DFT results

4-layer stack of BN in Ab Bc Ca Ab stacking, site letters run upward through the stack, cations lowercase and anions uppercase by r2SCAN+rVV10 (remark: not checked against measurements) => binding energy per interface between layers 21.23 meV Å⁻²
indium zinc oxide (amorphous, 5 In per 1 Zn), In atom (neighbours O at 2.10, 2.13, 2.25, 2.32 and 2.38 Å; nearest metal In at 3.32 Å; 4.0 Å from the defect) at an O vacancy (charge +2; the missing O was bonded to 4 In; nearest metals In at 2.1 Å, In at 2.2 Å, In at 2.3 Å, In at 2.3 Å and In at 3.4 Å) by HSE06 ΔSCF on r2SCAN geometries (remark: not checked against measurements; a learned potential made the glass; includes a lasting rearrangement of the glass; without the cell's charged background, about 0.2 eV higher per unit of positive charge) => In 3d chemical shift in binding energy, referenced to the average of all In sites in the defect-free film 0.61 eV
bare Ru(0001), MoCl5 adsorbed on a full inhibitor layer of 3-hexyne (bound by hexyne → C6H9* + ½ H2; 3.2 per nm²), less one molecule per cell,, 1.57 nm² cell by transition-state theory on rev-vdW-DF2//r2SCAN+rVV10 (remark: not checked against measurements; its electronic state is in doubt; with estimated vibrations) => molecular desorption activation energy from the local Arrhenius slope at 400 °C 2.06 eV, log10[k_des,mol (s⁻¹)] at 250 °C -1.3, log10[k_des,mol (s⁻¹)] at 400 °C 3.2, log10[k_des,mol (s⁻¹)] at 550 °C 6.0
t-ZrO2, Ag at an interstitial site, under the most favourable growth conditions for the dopant, Δμ_Ag = 0 eV relative to the elemental phase by r2SCAN with HSE06 band edges (remark: a lower state may be missing; an unsure finite-size correction; not checked against measurements) => ΔEf(q = +4) with the Fermi energy at the VBM -2.01 eV
CH3* → CH2* + H* on CH3-precovered Mo(110) (5.3 CH3/nm²), surface cell area 1.12 nm² by r2SCAN+rVV10//rev-vdW-DF2 (remark: not checked against measurements; the layer rearranges into a higher form than its reference, and a lower one may exist) => surface reaction energy ΔE, each adsorbate in its own cell -0.63 eV
Si-doped orthorhombic Pbcn Hf0.5Zr0.5O2 with 3.12% of cation sites doped, stress-free, Zr16Hf15SiO64 SQS supercell, one configuration by r²SCAN (remark: not checked against measurements) => total energy difference with respect to the polar Pca2_1 polymorph 32.9 meV per formula unit
free-standing (011) slab of monoclinic (P21/c) HfO2 with 5 cation layers, pristine surface by r2SCAN+rVV10 (remark: not checked against measurements) => surface energy per unit area (mean of both faces) 2.15 J/m², energy with respect to the bulk monoclinic (P21/c) phase 1001.2 meV per cation, absolute vacuum-level difference between the two surfaces 0.58 eV
monoanion [Ru(HO2)(OH)4(H2O)]⁻ in water solution, octahedral, triplet, ligand bound by 1 O, protonated at O; ligand, in any protonation state: peroxide by ωB97M-V/SMD//B3LYP-D4 with 12 explicit outer waters => net IAO charge on the outer-sphere waters -0.43 e
tetragonal (P42/nmc) ZrO2 with Mn on 3.12% of the cation sites and compensating vacancies on 1.56% of the O sites, stress-free, one quasi-random Zr31MnO63 cell by r2SCAN+rVV10 => average QTAIM atomic charge of Mn 1.52 e, average QTAIM atomic charge of Zr 2.69 e, average QTAIM atomic charge of O -1.35 e
lithium- and indium-codoped wurtzite ZnO, with 8.33% and 8.33% of cation sites occupied, respectively, stress-free, Zn40Li4In4O48 SQS supercell, one configuration by r²SCAN (remark: the same calculation in r2SCAN+rVV10 missed its lab check) => high-frequency dielectric constant perpendicular to the c axis 4.39, extraordinary component of the high-frequency dielectric tensor, E ∥ c 4.46
amorphous Ga-Zn oxide (Ga:Zn = 1:5), Zn atom (neighbours O at 1.94, 1.94 and 2.02 Å; nearest metal Zn at 2.72 Å; 1.81 Å from the defect) with the most spin in its sphere at an O vacancy (charge +1; the missing O was bonded to 4 Zn; nearest metals Zn at 1.8 Å, Zn at 2.0 Å, Zn at 2.2 Å, Zn at 2.7 Å and Zn at 3.6 Å) by HSE06 on r2SCAN geometries (remark: not checked against measurements; a learned potential made the glass; the isotropic part lacks core polarization; this form is never the stable one in HSE06) => ⁶⁷Zn isotropic hyperfine parameter A_iso 224 MHz, principal ⁶⁷Zn hyperfine coupling constant of smallest magnitude 212 MHz, principal ⁶⁷Zn hyperfine coupling constant of intermediate magnitude 215 MHz, principal value of A(⁶⁷Zn) with the largest magnitude 244 MHz
amorphous In-Ga oxide (In:Ga = 3:1), H atom (neighbours In at 1.84 Å (which has 6 O), In at 2.00 Å (5 O); nearest O at 2.33 and 2.49 Å) at interstitial H (charge -1; as H on metal; nearest metals In at 1.8 Å, In at 2.0 Å, Ga at 2.8 Å, In at 3.0 Å and Ga at 3.7 Å) by r²SCAN (remark: such values missed their lab check, which had only other elements; a learned potential made the glass; usually not the lowest form at this charge) => quadrupolar coupling C_Q(²H) 0.049 MHz, quadrupolar asymmetry parameter ηQ 0.47